Computed values

Crystal & Space group & Case & Theory & Remark & Equilibrium E$_{a}$ for Nb-vacancy-assisted diffusion from the ground-state site, Nb-rich [eV] & Activation energy for Nb-vacancy-mediated diffusion at equilibrium under Si-rich conditions, referenced to the most stable site [eV] \\
\hline
hexagonal niobium disilicide & P6$_{2}$22, No. 180 & solute Au atoms, rich limits from the elemental reference phases or the onset of spontaneous vacancy formation, neglecting secondary compound phases & RPBE on r²SCAN geometries & the same calculation in r2SCAN missed its lab check; this route is in doubt & 10.69 & 6.74 \\